Simulation summary

r²SCAN on HSE06 geometries gives an aluminum-on-gallium substitution complexed with a nitrogen interstitial in wurtzite gallium nitride in P6₃mc, no. 186 (charge +2, spin 1/2, about C1 symmetry, nucleus: Ga with 4 N at 1.88 to 2.12 Å, 2.62 Å from the atom with the most spin) a CQ(⁶⁹Ga) of 78.0 MHz and an integrated spin magnetization in the atom's Voronoi volume of 0.023 electrons.
r²SCAN on HSE06 geometries gives an aluminum-on-zinc substitution complexed with a zinc vacancy defect in InGaZnO₄ (IGZO) in P2/m, no. 10 (Ga and Zn ordered in rows, charge 0, spin 1/2, about C1 symmetry, nucleus: Ga with 4 O at 1.87 to 1.88 Å, 2.36 Å from the atom with the most spin) (remark: this charge is never the stable one) a CQ(⁶⁹Ga) of -10.1 MHz and an integrated spin magnetization in the atom's Voronoi volume of -0.007 electrons.